First-principles data

[MACE-MPA-0 (machine-learned potential)] SrNiCuZn [R3m] (remark: without LO-TO splitting): highest Γ-point phonon frequency = 214 cm^-1
[DFT (r2SCAN)] germanium dioxide [P21/c] (remark: without LO-TO splitting): highest Γ-point phonon frequency = 997 cm^-1; vs experiment: GeO2 (rutile, P42/mnm): highest zone-centre phonon = 870 cm⁻¹ (single crystal, B2g, Raman)
[DFT (PBEsol)] CsNa5As2 [Immm] (remark: without LO-TO splitting): highest Γ-point phonon frequency = 236 cm^-1
[PET-OMat-S (machine-learned potential)] LaZn4Ga2 [Cmmm] (remark: without LO-TO splitting): highest Γ-point phonon frequency = 211 cm^-1
[hybrid DFT (HSE06)] Sc2InO [R-3m] (remark: without LO-TO splitting): highest Γ-point phonon frequency = 427 cm^-1
[DFT (PBEsol)] rock-salt yttrium monoselenide [Fm-3m], under an applied pressure of 4.5 GPa (remark: without LO-TO splitting): highest Γ-point phonon frequency = 232 cm^-1
[SevenNet-l3i5 (machine-learned potential)] Co2Ir2CuRu2 [Pm] (remark: without LO-TO splitting): highest Γ-point phonon frequency = 330 cm^-1
[MACE-MPA-0 (machine-learned potential)] Pd6Mg2B [Fm-3m] (remark: without LO-TO splitting): highest Γ-point phonon frequency = 511 cm^-1
[rigid-ion Morse (force field)] CoZrO3 [R-3] (remark: without LO-TO splitting): highest Γ-point phonon frequency = 774 cm^-1
[MACE-MPA-0 (machine-learned potential)] SrCu2SiSe4 [I222] (remark: without LO-TO splitting): highest Γ-point phonon frequency = 371 cm^-1
[PET-MAD-S 1.6 (machine-learned potential)] MgIn2SnN4 [Pmm2] (remark: without LO-TO splitting): highest Γ-point phonon frequency = 649 cm^-1
[DFT (r2SCAN)] Fe4PtPd2Ni3 [P4mm] (remark: without LO-TO splitting): highest Γ-point phonon frequency = 273 cm^-1
[MACE-MPA-0+D3(BJ) (machine-learned potential)] Ta4Ir5Sb5 [I-4] (remark: without LO-TO splitting): highest Γ-point phonon frequency = 185 cm^-1
[DFT (PBEsol)] CrGaB2O6 [R-3] (remark: without LO-TO splitting): highest Γ-point phonon frequency = 1236 cm^-1
[PET-OMat-S (machine-learned potential)] SrCa3Zn2N2As2 [Pm] (remark: without LO-TO splitting): highest Γ-point phonon frequency = 596 cm^-1
[DFT (PBEsol)] Pb2HgS2Te [Cm] (remark: without LO-TO splitting): highest Γ-point phonon frequency = 247 cm^-1
[PET-OMat-S (machine-learned potential)] CsInTe [Cmcm] (remark: without LO-TO splitting): highest Γ-point phonon frequency = 142 cm^-1
[DFT (PBEsol)] La2Pd4In3Si [P-4m2] (remark: without LO-TO splitting): highest Γ-point phonon frequency = 243 cm^-1
[MACE-MPA-0 (machine-learned potential)] Ce2Rh3Al [R-3m] (remark: without LO-TO splitting): highest Γ-point phonon frequency = 311 cm^-1
[EAM (force field)] Zr4W [I4/m] (remark: without LO-TO splitting): highest Γ-point phonon frequency = 207 cm^-1
[DFT (PBEsol)] Eu3Mg4Y [P4/mmm] (remark: without LO-TO splitting): highest Γ-point phonon frequency = 209 cm^-1
[MACE-MPA-0 (machine-learned potential)] AgAu2PdIn2 [P3m1] (remark: without LO-TO splitting): highest Γ-point phonon frequency = 140 cm^-1
[MACE-MPA-0 (machine-learned potential)] Y4TiSb5 [I4/m] (remark: without LO-TO splitting): highest Γ-point phonon frequency = 172 cm^-1
[DFT (PBEsol)] CsTmO2 [R-3m] (remark: without LO-TO splitting): highest Γ-point phonon frequency = 454 cm^-1
[SevenNet-0 (machine-learned potential)] Ca3OTe2 [P-3m1] (remark: without LO-TO splitting): highest Γ-point phonon frequency = 271 cm^-1
[PET-OMAD-S (machine-learned potential)] Zn3Hg5S8 [Pm] (remark: without LO-TO splitting): highest Γ-point phonon frequency = 312 cm^-1
[PET-OMat-S (machine-learned potential)] MgCoAu2B [P4/mmm] (remark: without LO-TO splitting): highest Γ-point phonon frequency = 595 cm^-1
[MACE-MPA-0 (machine-learned potential)] Ga2Hf2O7 [C2/m] (remark: without LO-TO splitting): highest Γ-point phonon frequency = 764 cm^-1
[DFT (r2SCAN)] TiFe2Cd [P4/mmm] (remark: doubtful: it relaxed to a cell whose proportions differ from the given one's by over 8%; without LO-TO splitting): highest Γ-point phonon frequency = 254 cm^-1
[PET-OMat-S (machine-learned potential)] ZrNb3FeN5 [Imm2] (remark: without LO-TO splitting): highest Γ-point phonon frequency = 551 cm^-1
[DFT (r2SCAN)] WAu [Pm-3m] (remark: without LO-TO splitting): highest Γ-point phonon frequency = 95 cm^-1
[PET-OMAD-S (machine-learned potential)] ThCr2Si2-type BaPd2As2 [I4/mmm], under an applied pressure of 4.5 GPa (remark: without LO-TO splitting): highest Γ-point phonon frequency = 203 cm^-1